Calculated properties

* FeCu₂SiSe₄ (space group I4̄2m): r2SCAN and PBEsol+U largest shear thickness coupling k2 0.2 %, largest clamped film e31f 0.11 C/m², largest harvesting figure 0.1 GPa
* AsS2 (space group P21): r2SCAN+rVV10 and r2SCAN largest shear thickness coupling k2 0.1 %, largest clamped film e31f 0.06 C/m², largest harvesting figure 0 GPa
* MgCdTe2 (space group Pmc21): r2SCAN+rVV10 and r2SCAN largest shear thickness coupling k2 1.3 %, largest clamped film e31f 0.19 C/m², largest harvesting figure 0.5 GPa
* Mo₄La₅O₁₆ (space group P1): r2SCAN+U and PBEsol+U largest shear thickness coupling k2 0.6 %, largest clamped film e31f 0.46 C/m², largest harvesting figure 0.78 GPa
* ordered Mg₀.₂₅Zn₀.₇₅Se (space group P4̄3m): DFT-r2SCAN largest shear thickness coupling k2 0.1 %, largest clamped film e31f 0.06 C/m², largest harvesting figure 0.1 GPa
* CoCaTeO₆ (space group C2): r2SCAN+U and HSE06 largest shear thickness coupling k2 1.6 %, largest clamped film e31f 0.53 C/m², largest harvesting figure 2.5 GPa
* ZnGeN₂ (space group I4̄2d): DFT-r2SCAN largest shear thickness coupling k2 1.2 %, largest clamped film e31f 0.40 C/m², largest harvesting figure 1.8 GPa
* half-Heusler GaLiSi: DFT-r2SCAN largest shear thickness coupling k2 0.1 %, largest clamped film e31f 0.13 C/m², largest harvesting figure 0.09 GPa
* BaMo₂O₁₁Se₂ (space group Cmc2₁): DFT-r2SCAN largest shear thickness coupling k2 3.1 %, largest clamped film e31f 0.35 C/m², largest harvesting figure 0.91 GPa
* InSbP₄O₁₄ (space group Pna2₁): DFT-r2SCAN largest shear thickness coupling k2 0.0 %, largest clamped film e31f 0.05 C/m², largest harvesting figure 0.05 GPa
* TlNO₂ (space group P3₁21): DFT-r2SCAN largest shear thickness coupling k2 1.3 %, largest clamped film e31f 0.24 C/m², largest harvesting figure 0.34 GPa
* Hf2ZrPt4Sb4 (space group I-42m): DFT-r2SCAN largest shear thickness coupling k2 0.0 %, largest clamped film e31f 0.07 C/m², largest harvesting figure 0.03 GPa
* ordered Mg₀.₂₅Zn₀.₇₅O (space group Cm): DFT-r2SCAN largest shear thickness coupling k2 17.3 %, largest clamped film e31f 1.37 C/m², largest harvesting figure 22.0 GPa
* GaAl2N3 (space group Cc): DFT-r2SCAN largest shear thickness coupling k2 1.5 %, largest clamped film e31f 0.47 C/m², largest harvesting figure 2.9 GPa
* Fe₂CaSrAs₂F₂ (space group P4mm): r2SCAN and PBEsol+U largest shear thickness coupling k2 0.3 %, largest clamped film e31f 0.16 C/m², largest harvesting figure 0.14 GPa
* Al₂Zn₃Te₆ (space group R3): r2SCAN+rVV10 and r2SCAN largest shear thickness coupling k2 0.3 %, largest clamped film e31f 0.08 C/m², largest harvesting figure 0.07 GPa
* TiHfBa₂O₆ (space group P4mm): DFT-r2SCAN largest shear thickness coupling k2 1.9 %, largest clamped film e31f 0.59 C/m², largest harvesting figure 1.5 GPa
* Bi6FeNb3O18 (space group P1): r2SCAN+U and HSE06 largest shear thickness coupling k2 37.2 %, largest clamped film e31f 2.94 C/m², largest harvesting figure 14.3 GPa
* Ti₂La₂O₇ (space group P2₁): DFT-r2SCAN largest shear thickness coupling k2 5.3 %, largest clamped film e31f 1.31 C/m², largest harvesting figure 3.2 GPa
* santarosaite (CuB₂O₄): r2SCAN and HSE06 largest shear thickness coupling k2 0.4 %, largest clamped film e31f 0.17 C/m², largest harvesting figure 0.6 GPa
* Ag2BeSnS4 (space group I-4): DFT-r2SCAN largest shear thickness coupling k2 5.9 %, largest clamped film e31f 0.40 C/m², largest harvesting figure 1.9 GPa
* defect chalcopyrite Al₂CdTe₄: r2SCAN+rVV10 and r2SCAN largest shear thickness coupling k2 0.7 %, largest clamped film e31f 0.13 C/m², largest harvesting figure 0.2 GPa
* ZnFeTiP₃O₁₂ (space group R3c): r2SCAN+U and HSE06 largest shear thickness coupling k2 0.1 %, largest clamped film e31f 0.09 C/m², largest harvesting figure 0.09 GPa
* Cu2GaAlS4 (space group I-4): DFT-r2SCAN largest shear thickness coupling k2 0.3 %, largest clamped film e31f 0.12 C/m², largest harvesting figure 0.2 GPa